DFT results

transition-state theory on optB88-vdW//r2SCAN+rVV10 predicts that the reaction TiI4 → TiI3* + I* on bare Ru(0001) (1.01 nm² cell, gas at 10 Pa) (remark: r2SCAN+rVV10 missed its lab check on sticking probabilities; a lower path may exist; other bonds change too) has a base-10 logarithm of the reverse rate coefficient in s⁻¹ at 250 °C of 10.0.
harmonic transition-state theory on r2SCAN+rVV10//rev-vdW-DF2 gives the reaction CHNH2* → NH2* + CH* on Ir(111) (remark: the same calculation in rev-vdW-DF2 missed its lab check on barriers) a decadic logarithm of the forward rate coefficient in s⁻¹ at 200 °C of 2.7, a decadic logarithm of the forward rate coefficient in s⁻¹ at 300 °C of 4.7, a decadic logarithm of the forward rate coefficient in s⁻¹ at 400 °C of 6.1 and a log₁₀(k_−1/s⁻¹), reverse step, per site with θ = 1 for each reacting adsorbate, T = 300 °C of 0.6.
B2GP-PLYP-D3(BJ)//ωB97X-D3(BJ) gives the gas-phase ion-pair formation e⁻ + Zr(MeCp)2(OMe) → Zr(MeCp)2⁺ + OCH3⁻ + e⁻ (remark: not checked against measurements) a thermochemical onset at 0 K of 8.43 eV.
GGA-PBEsol predicts that the Br_{i} defect in IGZO (InGaZnO4) in P2/m, no. 10 (with its cations ordered, in the lowest form on its migration path) (remark: a rival form or path lies close; not checked against measurements) has a relaxation volume at charge +1, Fermi level at the top of the valence band of 25.8 Å3 and a relaxation volume in charge state +1 with the Fermi level at the conduction band minimum of 29.1 Å3.
GGA-PBEsol predicts that a 6-atom Mo cluster on CH3-terminated Si(111), with one CH3 per top-layer Si atom (lowest form found, unreacted with the surface) (remark: the same calculation in r2SCAN+rVV10 missed its lab check; rests on an intact structure that is metastable against reacting with the surface) has an E_form per atom (vs. bulk metal) of 3.11 eV, an E_bind per atom, free-atom reference (positive = stable) of 4.01 eV, an E_4 + E_2 − EN (adsorbed clusters, N the total number of atoms) of 6.05 eV and an E_3 + E_3 − EN (adsorbed clusters, N the total number of atoms) of 7.06 eV.
r2SCAN+rVV10 predicts that an isolated slab with 6 metal-atom layers built from bulk ferroelectric Pca21 HfO2 in the (010) orientation (polar axis c, with 1 HCl taken up on each face per 26 Å² cell) (remark: the same calculation in HSE06 missed its lab check; sensitive to the arrangement of H; the k-mesh can miss a band edge) has an IP (bulk VBM, average of both sides) of 8.53 eV.
B3LYP-D4/C-PCM gives the second transition state in the aqueous cleavage of the Hf-O bond of Hf(OH)3-OZr(OH)3 (a cluster model of doped or mixed HfO2) by HF (3 further explicit waters, etchant at 1 mol/L, a path on which the metal first binds the new group; at this point: Hf-O breaks) a Hf(central)–O(leaving) bond length of 3.317 Å and an absolute value of the imaginary frequency of 105 cm-1.
r2SCAN+rVV10 predicts that wurtzite GaN co-doped with Sr (8.33% of cation sites) and Sn (8.33% of cation sites) (stress-free, one quasi-random Ga40Sr4Sn4N48 cell, uniform polarization reversal through the layered hexagonal structure) (remark: not checked against measurements) has a polarization reversal barrier of 423.2 meV per formula unit, an energy difference between the reversed and initial states at fixed dopant positions of 11.8 meV per formula unit and a switched charge density along c divided by two (Ps) of 125.2 μC/cm2.
r²SCAN predicts that an O vacancy near the interface of amorphous HfO2 on amorphous In2O3 (2.4 Å into the amorphous In2O3 from interface 1, total charge +2, reaction: H in the O vacancy + H on a nearby anion → the vacancy + H2) (remark: one path at one site in one model; may include a change elsewhere in the stack; the reactants have a lower arrangement; not checked against measurements) has a forward reaction barrier of 1.13 eV and a reaction energy (negative = exothermic) of 0.94 eV.
ωB97M-V/SMD//B3LYP-D4 gives HF-induced splitting of Ga(OH)2(H2O)-SbH2 (GaSb model cluster) at its Ga–Sb bond under aqueous conditions (3 further explicit waters, etchant at 1 mol/L, a path on which the metal first binds the new group) (remark: this method missed its lab check; the metal has fewer neighbors than in many solids, so may react far more easily than its film; the metal may hold too few waters; ωB97M-V's barriers on metals are below measured ones) a ΔG‡ at 25 °C (maximum rise in G from the reactants or any prior minimum) of 108.8 kJ mol⁻¹ and a log10(k_Eyring/s⁻¹) per bond at 25 °C with 1 mol/L etchant of -6.3.
ωB97M-V//ωB97X-D3(BJ) predicts that the gas-phase dissociation MoCl4(NMe2)⁻ → MoCl3(NMe2) + Cl⁻ (remark: not checked against measurements) has a 0 K dissociation energy of 2.35 eV.
ωB97X-D3(BJ) gives the gas-phase transition structure for the formation of SiCl2(CH2CH2CH3)(OSiF(OSiH3)2) and HCl from SiCl3(CH2CH2CH3) and SiF(OH)(OSiH3)2 (singlet path; second reactant: a molecular model of a silanol beside a fluoride; surface modeled: silica) a Si-Cl distance (breaking bond) of 2.53 Å, a Mayer bond index of the breaking Si···Cl bond of 0.56, a H-O distance (breaking bond) of 1.07 Å, a Mayer bond index of the breaking H···O bond of 0.60, an incipient Si–O bond distance of 1.76 Å and a Mayer bond order of the forming Si-O bond of 0.86.
RPBE//r2SCAN+rVV10 gives the reaction SiH4(g) → SiH3* + H* (dissociative adsorption; SiH3 goes to the Sn atom and H to the Ge atom) at the two atoms of one dimer (bare Ge and bare Sn) on clean Ge(001)-(2×1) surface (2.56 nm² cell) (remark: not checked against measurements) a reactant adsorption energy (negative if bound) of 0.09 eV and a reaction energy for the lowest-energy site found, from separated reactants to product of -0.56 eV.
rev-vdW-DF2 predicts that atomic Co adsorbed on Co/Si-terminated CoSi(100) precovered with 13.7 Si per nm² (1.17 nm² cell) (remark: this method missed its lab check on clean surfaces) has an E_f vs. bulk Co of -0.36 eV and a ΔΔE_ads vs. clean surface (positive = weaker binding) of -1.48 eV.
optB88-vdW//rev-vdW-DF2 predicts that the reaction 4/3 RuAl(s) + Al(CH3)2Cl(g) → 2/3 Ru2Al3(s) + 1/3 AlCl3(s) + 1/2 C(s) + 3/2 CH4(g) (remark: this method missed its lab check, putting depositions too far uphill) has a reaction energy from total electronic energies of -1.58 eV, a Gibbs free energy of reaction at 200 °C and 1 bar partial pressure of each gas of -1.39 eV, a Gibbs free energy of reaction at 300 °C and 1 bar partial pressure of each gas of -1.36 eV and a Gibbs free energy of reaction at 400 °C and 1 bar partial pressure of each gas of -1.32 eV.
DFT-LDA predicts that polar orthorhombic (Pca2_1) ZrO2, Gd on 12.5% of cation sites, Ti on 6.25% of cation sites, compensating O vacancies on 3.12% of O sites (stress-free, one quasi-random Zr26Gd4Ti2O62 cell, single domain, axis 1 the long one and 3 along the polarization as counted from fluorite) (remark: not checked against measurements; the polar phase is strongly distorted) has an elastic constant C44 of 71 GPa, an elastic constant C55 of 64 GPa and an elastic constant C66 of 81 GPa.
HSE06 on r2SCAN geometries predicts that an In atom (neighbours O at 2.09, 2.11, 2.11, 2.19 and 2.19 Å; nearest metal Zn at 3.00 Å; 2.99 Å from the defect) at interstitial H (charge 0; as H on metal; nearest metals Zn at 1.7 Å, Zn at 1.8 Å, In at 3.0 Å, In at 3.1 Å and Zn at 3.2 Å) in amorphous In-Zn oxide (In:Zn = 1:1) (remark: a learned potential made the glass; the structure isn't a minimum in HSE06; this method's Ga and In couplings were 30 to 70% too small in two measured radicals; the isotropic part lacks core polarization; this form is never the stable one in HSE06) has an isotropic hyperfine constant A_iso of ¹¹⁵In of -47.5 MHz, a ¹¹⁵In hyperfine interaction along the principal axis of weakest coupling of -46.1 MHz, a principal ¹¹⁵In hyperfine coupling constant of intermediate magnitude of -47.0 MHz and a ¹¹⁵In hyperfine coupling tensor principal component (largest in magnitude) of -49.6 MHz.
ωB97M-V//ωB97X-D3(BJ) gives gaseous AlCpCl (name: chloro(cyclopentadienyl)aluminium) an energy of the relaxed cation relative to the cation at the neutral geometry of -1.28 eV and a ΔE for anion relaxation from the neutral geometry to a rearranged structure of -0.94 eV.
scalar-relativistic r2SCAN gives a free pair of neutral iron and osmium atoms (lowest electronic state found) an energy spacing of the two most stable electronic configurations identified at an interatomic distance of 0.3 Å of 0.02 eV, an energy spacing of the two most stable electronic configurations identified at an interatomic distance of 0.35 Å of 0.16 eV, an energy spacing of the two most stable electronic configurations identified at an interatomic distance of 0.45 Å of 0.40 eV, an energy spacing of the two most stable electronic configurations identified at an interatomic distance of 0.5 Å of 0.24 eV, an energy spacing of the two most stable electronic configurations identified at an interatomic distance of 0.6 Å of 0.37 eV and an energy spacing of the two most stable electronic configurations identified at an interatomic distance of 0.7 Å of 0.83 eV.
ωB97M-V//ωB97X-D3(BJ) predicts that gaseous GeF3(py) (name: trifluoro(pyridine)germanium) (remark: not checked against measurements) has an adiabatic electron affinity (anion is a weakly bound complex of fragments) of 3.61 eV.
r2SCAN on r2SCAN+rVV10 geometries predicts that an isolated slab with 6 metal-atom layers built from bulk P21/c HfO2 in the (-111) orientation (bare, doped with 1 Mg for Hf and 1 O vacancy per 44 Å² cell, dopants in the middle layers) (remark: not checked against measurements) has a solution energy (taking up rock-salt MgO and giving off monoclinic HfO2) of 2.05 eV per Mg and an unsigned change in vacuum-level step relative to the undoped film of 0.20 eV.
transition-state theory on rev-vdW-DF2//r2SCAN+rVV10 predicts that the reaction Ru(EtCp)(dmpd) → Ru(dmpd)* + EtCp* (Ru(EtCp)(dmpd) = (2,4-dimethylpentadienyl)(ethylcyclopentadienyl)ruthenium) at a full inhibitor layer of butanethiol (bound by BuSH → C4H9S* + ½ H2; 5.6 per nm²) on clean (100)-oriented TiN surface (1.78 nm² cell, gas at 10 Pa) (remark: not checked against measurements; a structure isn't fully relaxed; a surface atom is drawn up, over an unknown barrier; from a constrained structure, not a true saddle; its electronic state is in doubt; the final products' energy is unknown; the inhibitors move aside, over an unknown barrier; the reference layer relaxed to a lower form; with estimated vibrations) has a log₁₀ of the net reaction rate per surface site (s⁻¹) at 150 °C, side reactions ignored of -91.9, a log₁₀ of the net reaction rate per surface site (s⁻¹) at 250 °C, side reactions ignored of -74.6 and a log₁₀ of the net reaction rate per surface site (s⁻¹) at 350 °C, side reactions ignored of -62.8.
RPBE//rev-vdW-DF2 predicts that adsorbed RhCl(CO) on Rh(211) (remark: the same calculation in rev-vdW-DF2 missed its lab check) has an E_f [Rh(s)/CH4(g)/H2O(g)/HCl(g)/H2(g) references] of 0.43 eV.
rev-vdW-DF2//r2SCAN+rVV10 predicts that the reaction [C2H3O2]* + HfCp(NMe2)3 → NMe2* + [C2H3O2]Hf(C5H5)(NMe2)2 (HfCp(NMe2)3 = (cyclopentadienyl)tris(dimethylamido)hafnium) at a full inhibitor layer of acetic acid (bound by AcOH + NH2* → C2H3O2* + NH3; 4.3 per nm²), less one molecule per cell, on amorphous Si3N4 with 4.3 NH2 and 4.3 NH per nm² (1.16 nm² cell) (remark: not checked against measurements; its edge-sharing tetrahedra may be unusually reactive; one patch of a glass that a learned potential made; the separated products may be too high; the slab has a lower form) has a ΔE_rxn (separated reactants → separated products) of -0.86 eV.
PBEsol + defect scattering theory gives the Ca_{Ta} defect in tantalum (Ta) in Im-3m, no. 229 a dρ_0/dc (c → 0) of 5.43 μΩ cm per at.%.
rev-vdW-DF2 with HSE06 band edges gives interstitial N in α-quartz SiO2 in P3221 (with the pure elements as reservoirs) (remark: a lower state may be missing; not checked against measurements) a formation energy (EF = Eg/2) of 4.29 eV and a ground-state defect charge for EF − EV = Eg/2 of 0.00 e.
HSE06-D3(BJ)//r2SCAN+rVV10 gives the etch reaction AlF3(s) + 2 HCOOH(g) → AlF(HCOO)2(g) + 2 HF(g) of bulk AlF3 in R-3c (remark: only r2SCAN+rVV10 has a lab check's verdict) an overall reaction energy per atom removed of 2.92 eV.
GGA-PBEsol gives wurtzite AlN co-doped with Sr (12.5% of cation sites) and Si (12.5% of cation sites) (stress-free, one quasi-random Al36Sr6Si6N48 cell) (remark: not checked against measurements) an a-axis length of 3.193 Å and a lattice constant c of 5.113 Å.
DD-PBE0 on r2SCAN geometries gives interstitial Ga in amorphous Si2N2O (charge +3, Fermi level at mid-gap, mean over cells' lowest sites) (remark: not checked against measurements; a learned potential made the glass; the guest binds to a flaw of the glass in some cells) an incorporation energy relative to an isolated Ga atom of 1.76 eV.
DD-r2SCAN gives As on Ga's site next to O on As's site in zinc-blende GaAs in F-43m (in its lowest form at each charge) a minimum principal component of the elastic dipole tensor, charge state -1, Fermi level at the valence band maximum (positive for expansion) of -14.8 eV, an intermediate principal value of the elastic dipole tensor (positive = expansive) for charge state -1, Fermi level at the VBM of -6.5 eV and a P1 in the -1 charge state for EF = Ev (elastic dipole principal values ordered P1 ≥ P2 ≥ P3, positive for dilatation of the crystal) of 2.1 eV.
r2SCAN-D4//ωB97X-D3(BJ) predicts that the gas-phase dissociative electron attachment e⁻ + SbMe2(NHMe) → SbMe(NHMe)⁻ + CH3 (remark: not checked against measurements) has a thermochemical onset at 0 K of 1.44 eV.
optB88-vdW//r2SCAN+rVV10 gives bis(ethylcyclopentadienyl)ruthenium adsorbed on a full inhibitor layer of (dimethylamino)trimethylsilane (bound by SiMe3(NMe2) + H* → SiC3H9* + C2H7N; 2.7 per nm²), less one molecule per cell, on amorphous WO3 with 4.1 OH/nm² (model of the native oxide on W) (1.46 nm² cell) (remark: not checked against measurements; one patch of a glass that a learned potential made) an adsorption energy of the intact molecule, negative when bound of -1.18 eV.